DFT results

crystal & symmetry & functional & result \\
\hline
LaCoAg & Pmma & r2SCAN & calculated energy gap 0.00 eV \\
LaP3O9 & C2221 & r2SCAN & lanthanum electric field gradient (Vzz) 9.88 ×10²¹ V/m²; asymmetry parameter of the electric field gradient at La 0.98; absolute value of the nuclear quadrupole coupling constant of lanthanum 49.2 MHz; highest zero-field quadrupole resonance frequency of the La nuclei 9.46 MHz \\
cubic NiMnV₆ & Pm-3, No. 200 & r2SCAN & Re(ε) at 633 nm -11; ε2 at 633 nm 35 \\
Cs2HfS3 & Cmcm & r2SCAN+rVV10 & heat of formation -1.78 eV/atom \\